First-principles data

Calculations on a CrZr4N5(0 1 0) slab (Immm, orthorhombic) (film 4.5 angstroms in thickness) with HSE (remark: doubtful: this k-mesh is coarse for a metal) yield a workfunction of 2.57 eV.
With PBE+D3(BJ), we obtain for GaInSe2 (R3m, rhombohedral) an a of 3.897 Å, a unit-cell edge length c of 24.39 Å, a density ρ of 5.320 g/cm3, a mean nearest-neighbour (NN) spacing of 2.572 Å and an average interlayer distance d of 8.129 Å.
Calculations on CrMoW2N4 (Cm, monoclinic) with GGA-PBEsol yield an a of 7.399 Å, a length of lattice vector b of 2.828 Å and a unit-cell edge length c of 7.387 Å.
With GGA-PBE, we obtain for the (100) surface of monoclinic InGaO3 (C2/m) (12.7 Å film) a calculated energy gap of 1.80 eV. Experiment gives bulk InGaO3 (β-Ga2O3 type, C2/m) a band gap of 3.3 eV (approximate).
With GGA-PBEsol, we obtain for gallium replacing aluminum (site 1 of 3) in Al3Hf (C2/m, monoclinic) (1 out of 24) a ΔE_sub of -0.12 eV.
With GGA-PBEsol, we obtain for a two-dimensional crystal of 1T-TiSe2 (thickness 1 layer) (remark: doubtful: it includes the strain energy of another functional's geometry) a formation energy per atom of -1.10 eV/atom.
Calculations on tantalum replacing niobium in MoNbSe2Te2 (P-6m2, hexagonal) (1 out of 4) with GGA-PBE (remark: doubtful: it includes the strain energy of another functional's geometry) yield a ΔE_sub of 0.07 eV.
With GGA-PBE, we obtain for a neutral hydrogen interstitial defect in Fe (I4/mmm, tetragonal) (32-atom cell, μi = μi(pure element)) an E_f of 0.19 eV.